First-principles data

Crystal; Case; Method; Remark; Result
NH-terminated TiN(111) with NH at every N site of the next layer; reaction N-H* + ZrCp(NMe2)3 → N-Zr(C5H5)(NMe2)2* + HNMe2 (first ligand exchange), 0.93 nm² cell; RPBE//r²SCAN+rVV10; not checked against measurements; "adsorption energy before reaction, E(adsorbed) − E(separated) 0.70 eV; energy of the separated products relative to the separated reactants 1.21 eV; energy of reaction from isolated reactants to adsorbed products, before any product desorbs 3.17 eV"
(111)B-oriented GaAs with a clean 2×2 surface; reaction AsH2C(CH3)3(g) → AsHC(CH3)3* + H* (dissociative adsorption) at two atoms of one trimer (bare As and bare As), 1.66 nm² cell; r²SCAN+rVV10; -; "d(As–As) at the TS (bond formed) 3.04 Å; transition-state interatomic distance of the H–As bond made in the reaction 2.30 Å; d(As–H) at the TS (bond cleaved) 1.59 Å; lower bound on the imaginary vibrational wavenumber of the transition state 111 cm⁻¹"
hydrogen-passivated silicon (111) surface; neutral Te atom on Si's site, 1.15 nm² cell; RPBE//r²SCAN+rVV10; r2SCAN+rVV10 missed its lab check; "E_seg, L8 → L1 (negative if favorable) 0.99 eV; segregation energy to the fourth atomic layer, referenced to the eighth layer (negative if favorable) 0.00 eV; segregation energy from layer 8 to the surface layer, with the site's H released as ½ H2 gas (negative if favorable) -1.56 eV"
non-crystalline Ga-Zn oxide of metal composition Ga:Zn = 2:1; "O atom (bonded to 1 Ga and 2 Zn; 3.39 Å from the defect) at interstitial H (charge -1; as H on metal; nearest metals Zn at 1.7 Å, Ga at 1.7 Å, Ga at 2.8 Å, Ga at 3.0 Å and Ga at 3.4 Å)"; r2SCAN; "not checked against measurements; a learned potential made the glass; usually not the lowest form at this charge; without the cell's charged background, about 0.2 eV higher per unit of positive charge; with the core hole its sign may differ"; "initial-state O 1s core-level shift (CLS) from the mean O binding energy in the defect-free film -0.87 eV; initial-state O 1s core-level binding energy shift relative to the same atom in the defect-free structure -0.12 eV"